Mn₂ZnC (#166), (112̄0) surface, 7.0 Å thick | GGA-PBEsol | calculated band gap 0.00 eV
Mg2Sc2Zr, (001) film, about 11 Å thick (on the ordered crystal's own axes), with Ag for the outermost Mg | MVS | work function 3.89 eV
Ag₃CuIn₄Te₈ (#81), As-on-Te substitution (next to 1 Ag, 1 Cu and 2 In), site fraction 1/16 | PET-OMat-S (machine-learned potential) | substitution energy 0.79 eV
LaIrGe (#198) | GGA-PBEsol | lowest optical phonon at the zone centre (negative if imaginary) 25.10 cm⁻¹
YPt₆B₂ (#162), Ga-on-B substitution, site fraction 1/6 | mBEEF (remark: doubtful: it includes the strain energy of another functional's geometry) | substitution energy 1.47 eV
TaPtGe (P21/m) | optB86b-vdW | density of states within about 0.4 eV of the Fermi level 0.383 states/eV per atom
Ge₃SnSiC₃ (#8) | revTPSS (remark: doubtful: it includes the strain energy of another functional's geometry) | energy of mixing from Ge3Si2C3 and Ge3Sn2C3 in the Fmm2 structure -13.02 meV/atom
Y₂ScGaN₄ (#12) | r²SCAN | hole mass (harmonic mean over directions) 0.513 m_e
Pd₁₃In₃ (#38) | BEEF-vdW | density of states within about 0.4 eV of the Fermi level 0.810 states/eV per atom
TaW3N4 (Pmm2), neutral Ta vacancy, 32-atom cell, from the pure elements | r²SCAN | formation energy 0.23 eV
Hf2Ti3CN4 (I4mm), (110) surface, 8.7 Å film | GGA-PBEsol | density of states within about 0.2 eV of the Fermi level 0.359 states/eV per atom
ScZrRuIn (#99), (110) surface, 11.4 Å thick | r²SCAN | surface energy 1.59 J/m²
CaFe6Ge6 (P6/mmm) | PBEsol+DMFT | largest lasting moment of a d shell in the paramagnet 1.078 μB | largest instantaneous moment of a d shell 1.961 μB
BaScSi (P4/nmm), (100) surface, 11.9 Å film | WC | calculated band gap 0.00 eV
C15 TiCo₂, Ga-on-Ti substitution, site fraction 1/8 | BEEF-vdW | density of states within about 0.4 eV of the Fermi level 1.487 states/eV per atom
SrYAuSe₃ (#11) | GGA-PBEsol (remark: doubtful: the gap is so narrow that the bands may be inverted) | hole mass (harmonic mean over directions) 0.285 m_e